Simulation summary

1. one In atom on freestanding single-layer h-BN with an isolated B monovacancy: r2SCAN+rVV10 (remark: not checked against measurements; leaving the opening costs more) cross-layer diffusion barrier starting at the landing site 1.19 eV
2. single Ta atom on unsupported 1H-phase MoS2 monolayer with one substitutional O at an upper-face S site: RPBE on r2SCAN+rVV10 geometries (remark: not checked against measurements; a trap on the path costs more to leave; from below, a trap on the path costs more to leave) through-layer migration barrier for an atom landing on the upper face, relative to its landing site 2.13 eV, ΔE‡ for upward passage through the sheet, relative to the landing site on the lower face 1.25 eV
3. single Mo atom on unsupported 1H-phase WS2 monolayer with one substitutional O at an upper-face S site: r2SCAN+rVV10 (remark: not checked against measurements; from below, a trap on the path costs more to leave; assumes that the spin changes freely) through-layer migration barrier for an atom landing on the upper face, relative to its landing site 3.28 eV, ΔE‡ for upward passage through the sheet, relative to the landing site on the lower face 3.10 eV
4. one Co atom on freestanding single-layer h-BN with an isolated B monovacancy: rev-vdW-DF2 on r2SCAN+rVV10 geometries (remark: not checked against measurements; assumes that the spin changes freely; leaving the opening costs more) cross-layer diffusion barrier starting at the landing site 1.23 eV
5. Pd adatom on a free-standing 1T-PtS2 monolayer with a nearest-neighbour S divacancy across the layer, one vacancy in the top and one in the bottom face: RPBE on r2SCAN+rVV10 geometries (remark: not checked against measurements; the empty opening is metastable) cross-layer diffusion barrier starting at the landing site 2.24 eV
6. Ru single atom on pristine 1H-phase MoSe2 monolayer, free-standing: r2SCAN+rVV10 (remark: not checked against measurements) cross-layer diffusion barrier starting at the landing site 1.24 eV
7. one Al atom on free-standing pristine monolayer 1T-PtSe2: r2SCAN+rVV10 (remark: not checked against measurements; may not be converged; a trap on the path costs more to leave) cross-layer diffusion barrier starting at the landing site 0.01 eV
8. one Ru atom on free-standing graphene with a single C vacancy whose 3 rim atoms are replaced by N: RPBE on r2SCAN+rVV10 geometries (remark: not checked against measurements) cross-layer diffusion barrier starting at the landing site 3.12 eV